{"formula": "Zn3MnS4", "sg": "I-42m", "xc": "r2SCAN+rVV10", "d33,max [pC/N]": 2.5, "e33,max [C/m²]": 0.20, "largest transverse piezoelectric stress coefficient e31,f of a film clamped in plane [C/m²]": 0.18, "hydrostatic piezoelectric charge coefficient [pC/N]": 0.0, "maximum shear piezoelectric coefficient [pC/N]": 4.4}
{"formula": "Ba2CoSi2O7", "sg": "P-421m", "xc": "r2SCAN+U", "d33,max [pC/N]": 0.282, "e33,max [C/m²]": 0.02, "largest transverse piezoelectric stress coefficient e31,f of a film clamped in plane [C/m²]": 0.09, "hydrostatic piezoelectric charge coefficient [pC/N]": 0.0, "maximum shear piezoelectric coefficient [pC/N]": 1.8}
{"formula": "rhombohedral Ni₂FeSbO₆", "sg": "R3", "xc": "r2SCAN+U", "d33,max [pC/N]": 3.1, "e33,max [C/m²]": 0.63, "largest transverse piezoelectric stress coefficient e31,f of a film clamped in plane [C/m²]": 0.55, "hydrostatic piezoelectric charge coefficient [pC/N]": 0.8, "minimum principal piezoelectric strain coefficient for a field along the polar axis [pC/N]": 0.19, "maximum shear piezoelectric coefficient [pC/N]": 6.2}
{"formula": "tetragonal Ca₄MnSe₅", "sg": "I-4", "xc": "r2SCAN+rVV10", "d33,max [pC/N]": 16.69, "e33,max [C/m²]": 0.34, "largest transverse piezoelectric stress coefficient e31,f of a film clamped in plane [C/m²]": 0.39, "hydrostatic piezoelectric charge coefficient [pC/N]": 0.0, "maximum shear piezoelectric coefficient [pC/N]": 30.8}
{"formula": "monoclinic ZrV₂O₆", "sg": "Cm", "xc": "r2SCAN+U", "d33,max [pC/N]": 12.0, "e33,max [C/m²]": 1.87, "largest transverse piezoelectric stress coefficient e31,f of a film clamped in plane [C/m²]": 1.80, "hydrostatic piezoelectric charge coefficient [pC/N]": 4.8, "maximum shear piezoelectric coefficient [pC/N]": 20.2}
{"formula": "Cs3VF8", "sg": "P63mc", "xc": "r2SCAN+U", "d33,max [pC/N]": 16.0, "e33,max [C/m²]": 0.40, "largest transverse piezoelectric stress coefficient e31,f of a film clamped in plane [C/m²]": 0.10, "maximum longitudinal piezoelectric voltage coefficient [mV m/N]": 142.9, "max. harvester FoM e31,f²/ε [GPa]": 0.1, "hydrostatic piezoelectric charge coefficient [pC/N]": 20.4}
{"formula": "defect chalcopyrite manganese gallium selenide", "xc": "r2SCAN+rVV10", "d33,max [pC/N]": 1.7, "e33,max [C/m²]": 0.10, "largest transverse piezoelectric stress coefficient e31,f of a film clamped in plane [C/m²]": 0.13, "hydrostatic piezoelectric charge coefficient [pC/N]": 0.0, "maximum shear piezoelectric coefficient [pC/N]": 5.0}
{"formula": "trigonal Cd₂MnTe₃", "sg": "P3m1", "xc": "r2SCAN+rVV10", "d33,max [pC/N]": 3.1, "e33,max [C/m²]": 0.11, "largest transverse piezoelectric stress coefficient e31,f of a film clamped in plane [C/m²]": 0.11, "hydrostatic piezoelectric charge coefficient [pC/N]": 0.1, "minimum principal piezoelectric strain coefficient for a field along the polar axis [pC/N]": -1.8, "maximum shear piezoelectric coefficient [pC/N]": 5.2}
{"formula": "monoclinic Li₄FeSi₂O₇", "sg": "Cc", "xc": "r2SCAN+U", "d33,max [pC/N]": 13.7, "e33,max [C/m²]": 1.19, "largest transverse piezoelectric stress coefficient e31,f of a film clamped in plane [C/m²]": 1.07, "hydrostatic piezoelectric charge coefficient [pC/N]": 1.8, "maximum shear piezoelectric coefficient [pC/N]": 19.6}
{"formula": "orthorhombic La₃FeO₆", "sg": "Cmc2₁", "xc": "r²SCAN", "d33,max [pC/N]": 1.5, "e33,max [C/m²]": 0.12, "largest transverse piezoelectric stress coefficient e31,f of a film clamped in plane [C/m²]": 0.33, "hydrostatic piezoelectric charge coefficient [pC/N]": 1.7, "minimum principal piezoelectric strain coefficient for a field along the polar axis [pC/N]": -0.82, "maximum shear piezoelectric coefficient [pC/N]": 3.8}
{"formula": "tetragonal Cu₂MnSiS₄", "sg": "I-4", "xc": "r²SCAN", "d33,max [pC/N]": 2.5, "e33,max [C/m²]": 0.18, "largest transverse piezoelectric stress coefficient e31,f of a film clamped in plane [C/m²]": 0.22, "hydrostatic piezoelectric charge coefficient [pC/N]": 0.0, "maximum shear piezoelectric coefficient [pC/N]": 4.7}